Simulation summary

## F-43m InSb host with selenium incorporated at 3.12% of the antimony lattice positions (4.5×10²⁰ cm⁻³), periodically arranged neutral impurities, cell dimensions from r2SCAN+rVV10 for the undoped crystal, no spin-orbit interaction
HSE06 on r2SCAN geometries results
remark: this method missed its lab check; the Fermi level is uncertain; the sampled k-points may miss some valleys
Fermi level position above the VBM: 1.266 eV
blue shift of the absorption edge: 1.016 eV

## Al6 Re1 (Cmcm), 0.2 atomic percent excess aluminum
r2SCAN + transition-state theory with r2SCAN vibrations results
remark: this method missed its lab check on diffusion in compounds; a lower path may exist
diffusion activation energy Q of Al along [100] for net transport, not tracer diffusion, at 300 °C: 1.78 eV
log₁₀ of the a-axis Al diffusivity for net mass transport (not the tracer diffusivity) in cm²/s at 100 °C: -26.6
log₁₀ of the a-axis Al diffusivity for net mass transport (not the tracer diffusivity) in cm²/s at 300 °C: -18.2
log₁₀ of the a-axis Al diffusivity for net mass transport (not the tracer diffusivity) in cm²/s at 400 °C: -15.9
pre-exponential term D0 of Al diffusion along [100] (net transport, not tracer): 0.003 cm²/s
Va of D_Al parallel to the a-axis (net-transport diffusivity, not tracer): -0.31 atomic volumes

## clean (111) face of Y2O3 in the bixbyite structure, etch step *OH + *OH → *O + H2O(g) (H2O forming from OH and a neighbouring OH; once the site has reacted with 2 HBr), 1.94 nm² slab model
RPBE//r2SCAN+rVV10 results
remark: not checked against measurements; a better way to the gas may need less
desorption energy of the gas-phase product: 0.84 eV

## the reaction HCOOH* → CHOH* + O* on Ru(0001) precovered with 5.9 CH3 per nm², 1.02 nm² cell
harmonic transition-state theory on optB88-vdW//rev-vdW-DF2 results
remark: the same calculation in rev-vdW-DF2 missed its lab check on clean surfaces' barriers; an adsorbed state may be short-lived
lg(k_rev/s⁻¹) at 300 °C, site-normalised, unit coverages: 3.6

## diffusion of Nb along the Σ11 (113)[1-10] symmetric tilt GB in fcc Ir
r²SCAN results
remark: this method missed its lab check
relative energy of substitutional Nb, referenced to the most stable Nb state there: 0.00 eV
energy of the Nb_Ir–V_Ir pair relative to the most stable Nb state there: 1.23 eV

## free-standing 4-cation-layer (10-10) slab of hexagonal P-3m1 La2O3, indexed with a = 3.9 Å, b = 3.9 Å, c = 6.1 Å, (2×1) slab, each surface with 2 adsorbed HF per 48 Å²
PBEsol on r2SCAN+rVV10 geometries results
remark: not checked against measurements; sensitive to the arrangement of H
magnitude of the vacuum-level step across the film: 0.01 eV

## Ag_4 adsorbed on the (2×1) O/Mo(110) surface with 0.50 ML O in triply coordinated sites, no chemical reaction with the support
RPBE results
remark: the same calculation in r2SCAN+rVV10 missed its lab check; a larger cell may hold a lower, longer shape
E(heaped or upright) − E(flat-lying): -0.42 eV

## 4H-silicon carbide, defect pair of a B substitutional on Si and a B substitutional on C, 4H polytype, charge 0, Cs symmetry, local vibrational mode: the highest of 2, mostly of atoms other than the defect's B and B, in a phonon gap
r²SCAN results
kinetic energy distribution (KED) fraction for one carbon atom 1.65 Å from the defect's boron: 0.33
squared amplitude of the normalised mass-weighted eigenvector on a C atom 1.64 Å from the defect B, larger of 2 such values: 0.25
kinetic energy fraction of the mode localized on the smaller contributor of the 2 C neighbors at 1.64 Å from the defect B: 0.13
fraction of the mode's kinetic energy on the defect B atom nearest to C: 0.04

## diamond-cubic Ge (Fd-3m), vacancy of Ge next to a vacancy of Ge, net spin 2 μB at charge -2 and 1 μB at charge -3
DD-r2SCAN + one-dimensional multiphonon theory with HSE06 coupling results
remark: the spin is unsure; a lower electronic state was found; less sure for a partly filled level; from an extrapolated curve; other routes probably dominate; such values missed their lab check badly, and real capture can be far faster
electron-capture cross section of the -2 charge state at 300 K, direct multiphonon process: 1.6e-19 cm²

## ordered ZnSe0.25S0.75 (P-43m), interstitial Ru, ordered alloy
DD-RSH-CAM results
remark: a lower state may be missing; this method missed its lab check on levels
PL FWHM (300 K, electron capture, initial charge +2): 0.41 eV

## In2O3 (amorphous), O atom (bonded to 4 In; 2.91 Å from the defect) at an O vacancy holding two H (charge +2; as one H on metal and a hydroxyl; the missing O was bonded to 3 In; nearest metals In at 2.2 Å, In at 2.3 Å, In at 2.4 Å, In at 3.2 Å and In at 3.2 Å)
LAK on r2SCAN geometries results
remark: such values missed their lab check; a learned potential made the glass
C_Q (e²qQ/h) of ¹⁷O: -1.00 MHz

## m-HfO2(-111) surface with mixed hydroxylation, 2.3 bridging and 2.3 terminal OH per nm², reaction O-H* + VOCl3 → O-VOCl2* + HCl (first ligand exchange), lateral cell area of 1.31 nm²
HSE06-D3(BJ)//r2SCAN+rVV10 results
remark: r2SCAN+rVV10 missed its lab check on barriers; a lower path may exist; the path ends above the lowest product, and the step's own rise may be far lower; the products lie above the transition state; the saddle covers only part of the step; the saddle may be that of another motion
overall kinetic barrier for reaction and desorption (largest cumulative climb between any state and a later one): 0.63 eV

## GaN (gallium nitride), defect pair of a S substitutional on N and a Be substitutional on Ga, Cs geometry, charge q = 0
HSE06 at r2SCAN's lattice results
⟨d(Be–N)⟩ over 3 N neighbors of the defect Be: 1.761 angstrom

## initial complex formed between MoCl4 and SiHCl in the gas phase en route to the insertion product Mo(SiHCl2)Cl3, triplet spin state
PW6B95-D3(BJ)//ωB97X-D3(BJ) results
remark: not checked against measurements
ΔH(298 K) relative to separated reactants: -90.5 kJ mol⁻¹

## ring-opening step cyclo[CCCHCHCH]* -> CCHCHCHC* on the Pt(111) surface
harmonic transition-state theory on r2SCAN+rVV10//rev-vdW-DF2 results
remark: the same calculation in rev-vdW-DF2 missed its lab check on barriers
log10 of the forward rate coefficient in s⁻¹ at 200 °C: 8.9
log10 of the forward rate coefficient in s⁻¹ at 300 °C: 9.7
log10 of the forward rate coefficient in s⁻¹ at 400 °C: 10.3
log10(k_rev/s⁻¹) at 300 °C: -3.6

## homogeneous gas-phase protolytic reaction between Si(CH3)4 and HBr producing SiBr(CH3)3 and CH4
CCSD(T)//ωB97X-D3(BJ) results
ΔHr(T = 298 K): -109.8 kJ mol⁻¹